{"compound": "amorphous Al2O3 with 7.2 OH per nm²", "system": "reaction MeSO3H → O3SMe* + H* (by O-H scission; MeSO3H = methanesulfonic acid), 1.11 nm² cell, gas at 10 Pa", "method": "transition-state theory on rev-vdW-DF2//r²SCAN+rVV10", "remark": "this method missed its lab check on sticking probabilities; no saddle was found; one patch of a glass that a learned potential made; the product can fall back, so it assumes a further step that takes 1 s; the slab has a lower form", "log10 of the net rate per site in s⁻¹, ignoring competing reactions (150 °C)": 2.6, "log10 of the net rate per site in s⁻¹, ignoring competing reactions (250 °C)": -0.7, "log10 of the net rate per site in s⁻¹, ignoring competing reactions (350 °C)": -2.9, "log10 of the net rate per site in s⁻¹, ignoring competing reactions (450 °C)": -4.5}
{"compound": "a-SiO2 with a surface OH coverage of 4.1 per nm²", "system": "reaction O-[C5H13O2Si]* + Ru(EtCp)2 → O-Ru(EtCp)* + [C5H13O2Si]EtCp (Ru(EtCp)2 = bis(ethylcyclopentadienyl)ruthenium) at a full inhibitor layer of trimethoxy(propyl)silane (bound by Si(nPr)(OMe)3 + H* → SiC5H13O2* + CH4O; 2.8 per nm²), less one molecule per cell,, cell footprint 1.45 nm², gas pressure set to 10 Pa", "method": "transition-state theory on r²SCAN+rVV10", "remark": "not checked against measurements; from a constrained structure, not a true saddle; one patch of a glass that a learned potential made; the final products' energy is unknown; the slab has a lower form; with estimated vibrations", "log10 of the net rate per site in s⁻¹, ignoring competing reactions (150 °C)": -56.7, "log10 of the net rate per site in s⁻¹, ignoring competing reactions (250 °C)": -46.5, "log10 of the net rate per site in s⁻¹, ignoring competing reactions (350 °C)": -39.6}
{"compound": "clean W(110) surface", "system": "reaction C4H10O3P* + H2 → BuPO3H2 + H* at a full inhibitor layer of butylphosphonic acid (bound by BuPO3H2 → PC4H10O3* + ½ H2; 5.4 per nm²), cell footprint 1.48 nm², gas pressure set to 10 Pa", "method": "transition-state theory on rev-vdW-DF2//r²SCAN+rVV10", "remark": "r2SCAN+rVV10 missed its lab check on layers' densities and losses; the loss may only thin the layer", "log10 of the net rate per site in s⁻¹, ignoring competing reactions (150 °C)": -18.8, "log10 of the net rate per site in s⁻¹, ignoring competing reactions (250 °C)": -13.1, "log10 of the net rate per site in s⁻¹, ignoring competing reactions (350 °C)": -9.5, "log10 of the net rate per site in s⁻¹, ignoring competing reactions (450 °C)": -7.6}
{"compound": "β-phase Si3N4(0001) covered by 6.0 OH and 6.0 NH per nm²", "system": "reaction N-H* + Hf(NMe2)4 → N-Hf(NMe2)3* + HNMe2 (Hf(NMe2)4 = tetrakis(dimethylamido)hafnium) at a full inhibitor layer of bis(dimethylamino)dimethylsilane (bound by SiMe2(NMe2)2 + H* → SiC4H12N* + C2H7N; 2.0 per nm²), less one molecule per cell,, cell footprint 1.50 nm², gas pressure set to 10 Pa", "method": "transition-state theory on optB88-vdW//r²SCAN+rVV10", "remark": "not checked against measurements; an unconfirmed saddle; other bonds change too; the slab has a lower form; with estimated vibrations", "log10 of the net rate per site in s⁻¹, ignoring competing reactions (150 °C)": -10.6, "log10 of the net rate per site in s⁻¹, ignoring competing reactions (250 °C)": -8.4, "log10 of the net rate per site in s⁻¹, ignoring competing reactions (350 °C)": -7.5}